Simulation summary

## HgZn7Te8 (Pm)
RPBE results
calculated VBM–CBM gap: 0.7 eV

## LiSrP (P$\bar{6}$2m), with the lattice vectors of LiBaP
HSE06@PBE results
calculated VBM–CBM gap: 2.2 eV